Simulation summary

| Compound | System | Method | Remark | Total electron-impact ionization cross section at 50 eV [Å²] | Total electron-impact ionization cross section at 70 eV [Å²] | Total electron-impact ionization cross section at 100 eV [Å²] | Total electron-impact ionization cross section at 200 eV [Å²] | Total electron-impact ionization cross section at 500 eV [Å²] | Total electron-impact ionization cross section at 1000 eV [Å²] |
|---|---|---|---|---|---|---|---|---|---|
| gaseous SiH(NEt2)2 | name: bis(diethylamido)hydridosilicon | binary-encounter-Bethe (BEB) theory on G0W0 levels//ωB97X-D3(BJ) | not checked against measurements | 31.4 | 32.9 | 31.7 | 24.8 | 14.4 | 8.66 |
| gaseous Ti(vinyl)(NMe2)3 | name: tris(dimethylamido)(vinyl)titanium | binary-encounter-Bethe (BEB) theory on Hartree-Fock orbitals with an ωB97M-V threshold | not checked against measurements | 29.6 | 31.5 | 30.9 | 24.7 | 14.5 | 8.83 |
| gaseous W(CO)4(NCMe) | name: (acetonitrile)tetracarbonyltungsten | binary-encounter-Bethe (BEB) theory on Hartree-Fock orbitals with an ωB97M-V threshold | not checked against measurements | 18.7 | 20.6 | 20.7 | 17.3 | 10.6 | 6.57 |
| gaseous BeMe | name: methylberyllium | binary-encounter-Bethe (BEB) theory on G0W0 levels//ωB97X-D3(BJ) | not checked against measurements | 5.64 | 5.67 | 5.29 | 3.97 | 2.24 | 1.34 |
| gaseous Rh(CO)(N2) | name: carbonyl(dinitrogen)rhodium | binary-encounter-Bethe (BEB) theory on G0W0 levels//ωB97X-D3(BJ) | not checked against measurements | 12.1 | 12.9 | 12.9 | 10.8 | 6.60 | 4.07 |